hybrid DFT (HSE06) predicts that Si dangling-bond defect of the Si_2O≡Si type near the interface of SiO2 on Si(001) (1.2 Å into the Si from interface 1, total charge +1, reaction: Si-H + H in a bond of the channel → bare Si + H2) (remark: one path at one site in one model; the reactants have a lower arrangement; this method missed its lab check) has a forward activation energy of 1.14 eV and a reaction energy of 0.38 eV.